We ran GGA-PBEsol on CHf2N (C2/m, no. 12) (-1% uniaxial strain along [100]) and found that its lattice constant a is 10.57 Å, its b-axis lattice constant is 3.230 Å, its unit cell dimension c is 9.132 Å, its density ρ is 13.51 g/cm³, its average nearest-neighbor distance is 2.244 Å and its d_min(C–first shell) is 2.219 Å. When N4Si2Ti (I-42d, no. 122) is calculated with MACE-MPA-0 (machine-learned potential), the average volume per atom is 10.8 A^3/atom.